DFT results

r²SCAN predicts that rhombohedral MgReO3 (R3c) has a net spin moment of 0.0 μB/atom.
r²SCAN+rVV10 predicts that Tl2Ti(BO3)2 (R-3m) has a net spin moment of 0.0 μB/atom.
r²SCAN predicts that Zr2SnN (P63/mmc) has a net spin moment of 0.0 μB/atom.
r²SCAN predicts that BaCo2Ge2 (I4/mmm) has a net spin moment of 0.0 μB/atom.
r²SCAN predicts that orthorhombic BaSrAl4O8 (Imm2) has a net spin moment of 0.0 μB/atom.
GGA-PBE predicts that cubic Y2IrAu (Fm-3m) has a net spin moment of 0.0 μB/atom.
r²SCAN gives orthorhombic Ag3Zn4Fe3S10 (Pmm2) a net spin moment of 0.0 μB/atom.
r²SCAN gives tetragonal La2Ni3As4 (P-4m2) a net spin moment of 0.0 μB/atom.
r²SCAN+rVV10 gives triclinic TaF3 (P-1) a net spin moment of 0.0 μB/atom.
r²SCAN+rVV10 gives K3NaW2Tc2O12 (R-3m) a net spin moment of 0.0 μB/atom.
r²SCAN+rVV10 predicts that K2LiYBi2 (Ibam) has a net spin moment of 0.0 μB/atom.
r²SCAN+rVV10 predicts that monoclinic K2LaBiSe4 (C2) has a net spin moment of 0.0 μB/atom.